Task: estimate the DFT (PBEsol) result for Hf₂TiSiO₈ [I4̄m2, no. 119] (ε_[110] = +1.2%, uniaxial).
Answer: lattice constant a 6.664 Å, lattice constant c 6.134 Å, density 6.840 g/cm³, mean distance to the nearest neighbour 1.778 Å, longest distance from Hf to its first shell of neighbours 2.328 Å and mean transverse strain -0.441 %

Q: What does DFT (PBEsol) give for Co₃Cu₂ [P3̄m1, no. 164] (ε_[0001] = +3.6%, uniaxial)?
A: The lattice constant a is 2.454 Å, the lattice constant c is 21.00 Å, the density is 9.214 g/cm³, the mean distance to the nearest neighbour is 2.448 Å, the shortest distance from Co to its first shell of neighbours is 2.439 Å and the longest distance from Co to its first shell of neighbours is 2.588 Å.

Q: What does DFT (PBEsol) give for Co₂NiSi₆ [Immm, no. 71] (ε_[001] = +1.5%, uniaxial)?
A: The lattice constant a is 3.762 Å, the lattice constant b is 5.287 Å, the lattice constant c is 11.47 Å, the density is 5.026 g/cm³, the mean distance to the nearest neighbour is 2.302 Å and the shortest distance from Ni to its first shell of neighbours is 2.313 Å.

Task: estimate the DFT-LDA result for CuAu-ordered In₀.₅Ga₀.₅Sb [P4̄m2, no. 115] ((001) plane strained biaxially by +0.5%).
Answer: lattice constant a 4.433 Å, lattice constant c 6.205 Å, density 5.830 g/cm³, mean distance to the nearest neighbour 2.677 Å, shortest distance from Ga to its first shell of neighbours 2.648 Å and longest distance from Ga to its first shell of neighbours 2.648 Å

Task: estimate the DFT (PBEsol) result for Au₁₀CdSn [C2, no. 5] ((001) plane strained biaxially by -0.75%).
Answer: lattice constant a 9.926 Å, lattice constant b 5.107 Å, lattice constant c 8.709 Å, density 17.20 g/cm³, mean distance to the nearest neighbour 2.877 Å and shortest distance from Cd to its first shell of neighbours 2.881 Å

Q: What does DFT (PBEsol) give for Pb₅SnS₃Se₃ [Cm, no. 8]?
A: The lattice constant a is 21.93 Å, the lattice constant b is 4.220 Å, the lattice constant c is 7.307 Å, the density is 7.750 g/cm³, the mean distance to the nearest neighbour is 2.939 Å and the β of the conventional cell is 109.5 °.

Task: estimate the DFT (r2SCAN) result for ordered Zr₀.₂Ti₀.₈N [Immm, no. 71].
Answer: lattice constant a 3.051 Å, lattice constant b 4.336 Å, lattice constant c 15.26 Å, density 5.803 g/cm³, mean distance to the nearest neighbour 2.125 Å and shortest distance from N to its first shell of neighbours 2.114 Å

Q: What does DFT (r2SCAN) give for ThRu3Si2 [P6/mmm]?
A: The lattice constant a is 5.643 Å, the lattice constant c is 3.560 Å, the density is 10.00 g/cm³, the mean distance to the nearest neighbour is 2.554 Å, the shortest distance from Th to its first shell of neighbours is 3.258 Å and the longest distance from Th to its first shell of neighbours is 3.560 Å.

Task: estimate the DFT (PBEsol) result for ordered FeSn₀.₂₅Ge₁.₇₅ [Amm2, no. 38].
Answer: lattice constant a 4.930 Å, lattice constant b 8.398 Å, lattice constant c 8.318 Å, density 8.202 g/cm³, mean distance to the nearest neighbour 2.501 Å and shortest distance from Sn to its first shell of neighbours 2.616 Å

Q: What does rev-vdW-DF2 give for ordered MoSe₀.₂₅Te₁.₇₅ [Pm, no. 6] ((001) plane strained biaxially by +1.5%)?
A: The lattice constant a is 6.159 Å, the lattice constant b is 3.557 Å, the lattice constant c is 13.87 Å, the density is 7.408 g/cm³, the mean distance to the nearest neighbour is 2.695 Å and the shortest distance from Mo to its first shell of neighbours is 2.566 Å.

Task: estimate the PBE+U result for Cs₃CoGe₂O₇ [C2/c, no. 15].
Answer: lattice constant a 9.914 Å, lattice constant b 17.41 Å, lattice constant c 7.944 Å and β of the conventional cell 127.3 °

As measured, MgSiO3 (R-3) has a = 4.746, c = 13.511 Å (akimotoite (ilmenite type), 298 K, X-ray diffraction) and a density of 3813 kg/m³, or 3.813 g/cm³ (ilmenite).
Q: What does DFT (PBE) give for akimotoite (MgSiO3) [R-3]?
A: The lattice constant a is 4.796 Å, the lattice constant c is 13.73 Å, the density is 3.655 g/cm³, the mean distance to the nearest neighbour is 1.836 Å, the shortest distance from Si to its first shell of neighbours is 1.792 Å and the longest distance from Si to its first shell of neighbours is 1.852 Å.

Q: What does DFT (PBE) give for Co3NiSi8 [I4/mmm] (+1% biaxial strain in the (001) plane)?
A: The lattice constant a is 5.441 Å, the lattice constant c is 10.61 Å, the density is 4.866 g/cm³, the mean distance to the nearest neighbour is 2.331 Å, the shortest distance from Co to its first shell of neighbours is 2.328 Å and the longest distance from Co to its first shell of neighbours is 2.331 Å.

Task: estimate the DFT (PBE) result for La₃MnBr₃ [Pm3̄m, no. 221] (magnetic ordering: ferromagnetic).
Answer: lattice constant a 6.089 Å, density 5.232 g/cm³ and mean distance to the nearest neighbour 3.045 Å

Q: What does DFT (PBE) give for ordered Mg₀.₅Zn₀.₅O [Cmmm, no. 65]?
A: The lattice constant a is 7.869 Å, the lattice constant b is 7.893 Å, the lattice constant c is 3.301 Å, the density is 3.942 g/cm³ and the mean distance to the nearest neighbour is 1.970 Å.

Task: estimate the DFT (r2SCAN) result for ZrTi₂N₃ [Immm, no. 71] ((001) plane strained biaxially by +0.5%).
Answer: lattice constant a 3.103 Å, lattice constant b 4.405 Å, lattice constant c 9.245 Å, density 6.018 g/cm³, mean distance to the nearest neighbour 2.143 Å and shortest distance from Zr to its first shell of neighbours 2.202 Å